Calculated properties

ordered Hf0.5Zr0.5O2 (space group Pc), C_O-Ga_Hf complex, polar orthorhombic phase, Hf and Zr in alternate (001) planes, charge 0, spin 1/2, on the O site with 2 Hf and 1 Zr at a mean 2.11 Å, about C1 symmetry, nucleus: Ga with 3 O at 1.83 to 1.97 Å and 1 C at 1.90 Å, part of the defect, 1.9 Å from the atom with the most spin by HSE06 (remark: this charge is never the stable one; the isotropic part lacks core polarization) => isotropic hf interaction constant a of ⁶⁹Ga -227 MHz, axial hyperfine coupling constant b of ⁶⁹Ga (with A∥ = a + 2b) 7.60 MHz